[optB88-vdW] SrN (110) surface (space group C2/m), 9.0-Å-thick slab (remark: doubtful: it includes the strain energy of another functional's geometry): surface energy = 1.14 J/m2
[HSE06] Rb2TeBr4I2 (space group I4/m), (101) surface, 19.1 Å film: surface energy = 0.04 J/m2
[optB88-vdW] VPd2Au2 (110) surface (space group I4/mmm), 5.9-Å-thick slab (remark: doubtful: it includes the strain energy of another functional's geometry): surface energy = 1.64 J/m2
[PET-OMat-S (machine-learned potential)] ZrIn2Al (100) surface (space group I4/mmm), 10.3-Å-thick slab: surface energy = 1.17 J/m2
[LDA] Ti2VSi6 (space group C222), (001) surface, 19.4 Å film (remark: doubtful: it includes the strain energy of another functional's geometry): surface energy = 2.20 J/m2
[LDA] CdHgOSe (100) surface (space group Pca21), 6.7-Å-thick slab (remark: doubtful: it includes the strain energy of another functional's geometry): surface energy = 0.44 J/m2
[r2SCAN+SOC] CaZn2Bi2 (10-11) surface (space group P-3m1), 7.0-Å-thick slab: surface energy = 0.26 J/m2
[PBEsol] Y5Bi4S (110) surface (space group I4/m), 20.4-Å-thick slab: surface energy = 0.85 J/m2
[HSE06] CsZnBr3 (001) surface (space group C2/m), 11.6-Å-thick slab: surface energy = 0.05 J/m2
[PBEsol] NiAuIn2 (10-10) surface (space group P-3m1), 7.2-Å-thick slab: surface energy = 0.92 J/m2
[SOGGA] CuFeSb (11-20) surface (space group R3m), 4.1-Å-thick slab (remark: doubtful: it includes the strain energy of another functional's geometry): surface energy = 1.38 J/m2
[r2SCAN+SOC] NbRu3 (space group I4/mmm), (100) surface, 3.8 Å film (remark: doubtful: it includes the strain energy of another functional's geometry): surface energy = 2.81 J/m2